{"compound": "bare W(110)", "system": "reaction MoCp2H2 → MoH(C5H5)2* + H* (MoCp2H2 = bis(cyclopentadienyl)dihydridomolybdenum), 1.13 nm² cell, gas at 10 Pa", "method": "transition-state theory on r²SCAN+rVV10", "remark": "this method missed its lab check on sticking probabilities; assumes that the H is carried off; the adsorbed molecule has a nearly broken bond", "log10 of the net turnover frequency in s⁻¹ at 150 °C, neglecting competing reactions": 4.2, "log10 of the net turnover frequency in s⁻¹ at 250 °C, neglecting competing reactions": 4.2, "log10 of the net turnover frequency in s⁻¹ at 350 °C, neglecting competing reactions": 4.1, "log10 of the net turnover frequency in s⁻¹ at 450 °C, neglecting competing reactions": 4.1}
{"compound": "amorphous SiO2 with 4.1×10¹⁴ OH/cm²", "system": "reaction O-[C3H9Si]* + InCp → O-In* + [C3H9Si]C5H5 (InCp = (cyclopentadienyl)indium) at a full inhibitor layer of (dimethylamino)trimethylsilane (bound by SiMe3(NMe2) + H* → SiC3H9* + C2H7N; 2.8 per nm²), less one molecule per cell,, 1.45 nm² cell, gas at 10 Pa", "method": "transition-state theory on rev-vdW-DF2//r²SCAN+rVV10", "remark": "not checked against measurements; one patch of a glass that a learned potential made; the slab has a lower form; with estimated vibrations", "log10 of the net turnover frequency in s⁻¹ at 150 °C, neglecting competing reactions": -23.9, "log10 of the net turnover frequency in s⁻¹ at 250 °C, neglecting competing reactions": -19.2, "log10 of the net turnover frequency in s⁻¹ at 350 °C, neglecting competing reactions": -16.0}
{"compound": "clean (0001) surface of ruthenium", "system": "reaction Ru(EtCp)(NC4H4) → C11H12NRu* + H* (by C-H scission; Ru(EtCp)(NC4H4) = (ethylcyclopentadienyl)(pyrrolyl)ruthenium) at a full inhibitor layer of bis(dimethylamino)dimethylsilane (bound by SiMe2(NMe2)2 → SiC6H17N2* + ½ H2; 1.9 per nm²), 1.57 nm² cell, gas at 10 Pa", "method": "transition-state theory on rev-vdW-DF2//r²SCAN+rVV10", "remark": "not checked against measurements; an unconfirmed saddle; assumes that the H is carried off; with estimated vibrations", "log10 of the net turnover frequency in s⁻¹ at 150 °C, neglecting competing reactions": -10.1, "log10 of the net turnover frequency in s⁻¹ at 250 °C, neglecting competing reactions": -8.5, "log10 of the net turnover frequency in s⁻¹ at 350 °C, neglecting competing reactions": -7.3}
{"compound": "amorphous Si3N4 with surface densities of 4.3 NH2 and 4.3 NH per nm²", "system": "reaction [C2H3O2]* + Ru(EtCp)2 → EtCp* + [C2H3O2]Ru(EtCp) (Ru(EtCp)2 = bis(ethylcyclopentadienyl)ruthenium) at a full inhibitor layer of acetic acid (bound by AcOH + NH2* → C2H3O2* + NH3; 4.3 per nm²), 1.16 nm² cell, gas at 10 Pa", "method": "transition-state theory on HSE06-D3(BJ)//r²SCAN+rVV10", "remark": "not checked against measurements; from a constrained structure, not a true saddle; its edge-sharing tetrahedra may be unusually reactive; one patch of a glass that a learned potential made; the final products' energy is unknown; the slab has a lower form; with estimated vibrations", "log10 of the net turnover frequency in s⁻¹ at 150 °C, neglecting competing reactions": -65.3, "log10 of the net turnover frequency in s⁻¹ at 250 °C, neglecting competing reactions": -53.1, "log10 of the net turnover frequency in s⁻¹ at 350 °C, neglecting competing reactions": -44.8}